{"formula": "amorphous form of Ga2O3", "case": "Ga atom (bonded to 6 O; 3.75 Å from the defect) at an O vacancy holding one H (charge -1; as H on metal; the missing O was bonded to 3 Ga; nearest metals Ga at 1.7 Å, Ga at 1.9 Å, Ga at 2.1 Å, Ga at 3.1 Å and Ga at 3.3 Å)", "xc": "DFT-r2SCAN", "remark": "such values missed their lab check; a learned potential made the glass; metals trap two of the electrons; includes a lasting rearrangement of the glass; the sign means little, as η is near 1", "⁷¹Ga quadrupolar coupling constant C_Q [MHz]": 6.6, "asymmetry parameter of the nuclear quadrupole interaction": 0.97}
{"formula": "amorphous Ga-Zn mixed oxide with a molar Ga-to-Zn ratio of 2:1", "case": "Ga atom (bonded to 5 O; 3.97 Å from the defect) at an O vacancy (charge +2; the missing O was bonded to 2 Ga and 1 Zn; nearest metals Zn at 2.2 Å, Ga at 2.9 Å, Ga at 3.4 Å, Ga at 3.4 Å and Zn at 3.4 Å)", "xc": "DFT-r2SCAN", "remark": "such values missed their lab check; a learned potential made the glass; includes a lasting rearrangement of the glass", "⁷¹Ga quadrupolar coupling constant C_Q [MHz]": 17.5, "asymmetry parameter of the nuclear quadrupole interaction": 0.32}
{"formula": "amorphous Ga-Zn mixed oxide with a molar Ga-to-Zn ratio of 5:1", "case": "Ga atom (bonded to 5 O at 1.86 to 2.06 Å), pristine structure from quench run 7", "xc": "DFT-r2SCAN", "remark": "such values missed their lab check; a learned potential made the glass", "⁷¹Ga quadrupolar coupling constant C_Q [MHz]": -10.1, "asymmetry parameter of the nuclear quadrupole interaction": 0.42}
{"formula": "amorphous In-Ga oxide (In:Ga = 1:5)", "case": "Ga atom (bonded to 4 O; 2.38 Å from the defect) at an O vacancy (charge +2; the missing O was bonded to 3 Ga; nearest metals Ga at 1.4 Å, Ga at 2.2 Å, Ga at 2.4 Å, Ga at 3.4 Å and Ga at 3.5 Å)", "xc": "LAK on r2SCAN geometries", "remark": "such values missed their lab check; a learned potential made the glass; the structure isn't a minimum in HSE06; includes a lasting rearrangement of the glass", "⁷¹Ga quadrupolar coupling constant C_Q [MHz]": 35.2}
{"formula": "amorphous In-Ga mixed oxide with a molar In-to-Ga ratio of 1:2", "case": "Ga atom (bonded to 4 O; 3.02 Å from the defect) at interstitial H (charge +1; as a hydroxyl; nearest metals Ga at 2.3 Å, Ga at 2.4 Å, In at 2.8 Å, Ga at 3.0 Å and Ga at 3.0 Å)", "xc": "DFT-r2SCAN", "remark": "such values missed their lab check; a learned potential made the glass", "⁷¹Ga quadrupolar coupling constant C_Q [MHz]": -10.7, "asymmetry parameter of the nuclear quadrupole interaction": 0.48}